Simulation summary

r2SCAN+rVV10 run on orthorhombic zirconium chromium nitride (Zr2CrN3) (Immm) finished: mean density of states in a window of roughly ±0.2 eV centred on E_F = 0.257 states/eV per atom, DOS spin polarization near E_F = -3.44 %, max. atomic spin moment m_s = 2.736 μB
GGA-PBEsol run on Mg3Pd4In2 (P-3m1), Ga substituting for In, 1 in 8 finished: mean density of states in a window of roughly ±0.4 eV centred on E_F = 0.371 states/eV per atom
OFR2 run on trigonal hafnium zirconium palladium antimonide (Hf3Zr3PdSb2) (P31m) finished: mean density of states in a window of roughly ±0.4 eV centred on E_F = 0.671 states/eV per atom
GGA-PBEsol run on (10-10) hexagonal Sr-Ru-Ga compound Sr2RuGa3 surface (P6_3/mmc), 14.9 Å thick finished: surface energy = 0.75 J m⁻²
GGA-PBEsol run on monoclinic zirconium titanium nitride (Zr5TiN6) (C2/m), point defect Ti_Zr^{0} (site 3 of 3), 36-atom supercell, referenced to the pure elements finished: formation energy E_f = 0.32 eV
r²SCAN run on (110) orthorhombic N2OTaY surface (Pnma), 9.2 Å thick finished: surface energy = 1.94 J m⁻²
r2SCAN+D3(BJ) run on triclinic Hf3S6Te4Zr2 (P1) finished: unit-cell parameter a = 3.732 Å, cell length b = 9.390 Å, lattice parameter c = 11.69 Å
r²SCAN run on rhombohedral sodium scandium sulfide (NaScS2) (R-3m), point defect As_S, 1 in every 14 substituted finished: unit-cell parameter a = 3.762 Å, lattice parameter c = 19.92 Å, ⟨d⟩ from the doped site to its 6 NNs = 2.797 Å, ΔV/V (per-atom volumes) = 1.301 %
HISS run on monoclinic strontium copper manganese telluride (SrCuMnTe3) (P2_1/m), (010)-oriented surface, 8.3 Å thick finished: magnetization M = 0.67 Bohr magnetons per atom
GGA-PBEsol run on Ge4C, (11-20) film, about 7 Å thick ({110} on the underlying cubic axes) finished: mean density of states in a window of roughly ±0.2 eV centred on E_F = 0.348 states/eV per atom
PET-OMat-S (machine-learned potential) run on (10-10) hexagonal Sc-Ir-Ga compound ScIrGa surface (P-62m), 18.2 Å thick finished: surface energy = 1.42 J m⁻²
HISS run on monoclinic ordered In0.25Al0.75P (Cm) finished: calculated direct band gap = 2.883 eV
r²SCAN run on c-diindium trioxide, point defect Au_In (site 1 of 2), 1 in every 16 substituted finished: unit-cell parameter a = 10.16 Å, ⟨d⟩ from the doped site to its 6 NNs = 2.215 Å, ΔV/V (per-atom volumes) = 0.182 %
GGA-PBEsol run on orthorhombic SeSr3Te2 (Immm) (remark: without LO-TO splitting) finished: highest optical phonon frequency at Γ = 142 cm^-1
r2SCAN+D4 run on orthorhombic magnesium zinc cadmium oxide (Mg2Zn2CdO5) (Imm2) (remark: doubtful: it includes the strain energy of another functional's geometry) finished: heat of formation = -2.09 eV per atom
GGA-PBEsol run on IrAsTe (Pmn21) finished: volume = 20.3 Å³/atom
HISS run on hexagonal scandium gallium oxide (Sc3GaO) (P6_3/mmc) finished: mean density of states in a window of roughly ±0.4 eV centred on E_F = 0.632 states/eV per atom
HSE run on Nb-Ir-Cu compound NbIr2Cu, slab model of the (100) surface, ~8 Å thick ({110} of the parent tetragonal lattice), outermost Cu replaced by Ag finished: calculated energy gap = 0.00 eV
r²SCAN run on Sr4SnP (P4/mmm), (101) surface, 13.1 Å film finished: calculated energy gap = 0.00 eV
GGA-PBEsol run on cubic GeO8Zr3 (P-43m) (remark: doubtful: the cell and its end members may not have kept one structure) finished: ΔE_mix vs. Pbcn GeO2 and Pbcn ZrO2 = -61.17 meV/atom
GGA-PBEsol run on orthorhombic tantalum niobium molybdenum phosphide (TaNbMoP3) (Amm2), point defect Zr_Nb, 1 in every 5 substituted finished: mean density of states in a window of roughly ±0.4 eV centred on E_F = 0.284 states/eV per atom
GGA-PBEsol run on (100) tetragonal Ir-Rh-Co compound IrRhCo2 surface (I-4m2), 3.6 Å thick finished: workfunction = 5.05 eV
r²SCAN run on (0001) rhombohedral V-Ru-Fe compound V3Ru2Fe2 surface (R-3m), 11.8 Å thick (remark: doubtful) finished: mean density of states in a window of roughly ±0.2 eV centred on E_F = 0.632 states/eV per atom, DOS spin polarization near E_F = -4.46 %, max. atomic spin moment m_s = 2.870 μB
TASK run on orthorhombic barium calcium cadmium arsenide (BaCaCdAs2) (Cmc2_1), (110)-oriented surface, 8.6 Å thick finished: E_vac − E_CBM = 1.09 eV
r²SCAN run on tetragonal As2La2O2TiZn (P-4m2) finished: unit-cell parameter a = 4.083 Å, lattice parameter c = 9.239 Å, calculated density = 6.175 g/cm^3, average nearest-neighbor distance = 2.469 Å, mean separation ⟨d⟩ between arsenic and its 4 closest neighbors = 2.561 Å
HSE12s+SOC run on ordered Ta2Ge0.5Si0.5, slab model of the (101) surface, approximately 8 Å thick, with Pb on the outermost Ge sites finished: calculated energy gap = 0.00 eV
GGA-PBEsol run on Ca2RuSi2 (C2/m), (001) surface, 8.8 Å film finished: mean density of states in a window of roughly ±0.2 eV centred on E_F = 0.751 states/eV per atom
GGA-PBEsol run on monoclinic Cu4Se2SiSnTe4 (Cm) finished: mean density of states in a window of roughly ±0.4 eV centred on E_F = 0.285 states/eV per atom, ΔE_mix vs. Cmc21 Cu2SiSeTe2 and Cmc21 Cu2SnSeTe2 = 2.328 meV/atom
LDA run on tetragonal ordered BaMg0.5Cd0.5 (P4/mmm) finished: mean density of states in a window of roughly ±0.4 eV centred on E_F = 0.888 states/eV per atom
HISS run on trigonal rhodium germanide (RhGe4) (P3_121), (10-10)-oriented surface, 8.9 Å thick finished: mean density of states in a window of roughly ±0.2 eV centred on E_F = 0.228 states/eV per atom
HSE run on CsK2CdF5 (Immm), (100) surface, 8.7 Å film finished: average nearest-neighbor distance = 2.384 Å, film thickness (nucleus to nucleus) = 7.053 Å, minimum atomic pair distance r_min = 2.184 Å
r²SCAN run on TaPd6Bi (P4/mmm), Pt substituting for Pd (next to 8 Pd and 4 Ta), 1 in 24 finished: unit-cell parameter a = 3.999 Å, lattice parameter c = 8.175 Å, ⟨d⟩ from the doped site to its 12 NNs = 2.767 Å, ΔV/V (per-atom volumes) = 0.091 %